PBEsol predicts that ordered Ba0.5Sr0.5Bi2O6 (No. 12) has an enthalpy of mixing ΔH_mix from the P-31m end members SrBi2O6 and BaBi2O6 of 5.198 meV atom⁻¹.